First-principles data

amorphous 64SnO<sub>2</sub>–30ZrO<sub>2</sub>–6ZnO (mol%); r2SCAN+rVV10 (remark: a learned potential made the glass; this method failed its lab check; its conductivities tend to be low); Allen-Feldman thermal conductivity at 300 K 0.859 W/(m K); thermal diffusivity at 300 K 0.351 mm²/s
amorphous 42.9In<sub>2</sub>O<sub>3</sub>–57.1ZnO (mol%); r2SCAN+rVV10 (remark: a learned potential made the glass; this method failed its lab check; its conductivities tend to be low); Allen-Feldman thermal conductivity at 300 K 0.774 W/(m K); thermal diffusivity at 300 K 0.302 mm²/s
amorphous Sb25Te75; r2SCAN+rVV10 (remark: a learned potential made the glass; this method failed its lab check; its conductivities tend to be low); Allen-Feldman thermal conductivity at 300 K 0.165 W/(m K); thermal diffusivity at 300 K 0.144 mm²/s
amorphous 38.5ZnO–37.3SnO<sub>2</sub>–18In<sub>2</sub>O<sub>3</sub>–6.2Ga<sub>2</sub>O<sub>3</sub> (mol%); r2SCAN+rVV10 (remark: a learned potential made the glass; this method failed its lab check; its conductivities tend to be low); Allen-Feldman thermal conductivity at 300 K 0.820 W/(m K); thermal diffusivity at 300 K 0.318 mm²/s
amorphous Si69P21Al10 oxide; r2SCAN+rVV10 (remark: a learned potential made the glass; this method failed its lab check; its conductivities tend to be low); Allen-Feldman thermal conductivity at 300 K 0.901 W/(m K); thermal diffusivity at 300 K 0.525 mm²/s
a-Ge<sub>41</sub>As<sub>21</sub>Te<sub>22</sub>Se<sub>16</sub>; r2SCAN+rVV10 (remark: a learned potential made the glass; this method failed its lab check; its conductivities tend to be low); Allen-Feldman thermal conductivity at 300 K 0.175 W/(m K); thermal diffusivity at 300 K 0.124 mm²/s
amorphous Ge31S36Se33; r2SCAN+rVV10 (remark: a learned potential made the glass; this method failed its lab check; its conductivities tend to be low); Allen-Feldman thermal conductivity at 300 K 0.162 W/(m K); thermal diffusivity at 300 K 0.129 mm²/s
a-Hf<sub>0.93</sub>Al<sub>0.07</sub>O<sub>1.174</sub>N<sub>0.527</sub>; r2SCAN+rVV10 (remark: a learned potential made the glass; this method failed its lab check; its conductivities tend to be low); Allen-Feldman thermal conductivity at 300 K 0.836 W/(m K); thermal diffusivity at 300 K 0.332 mm²/s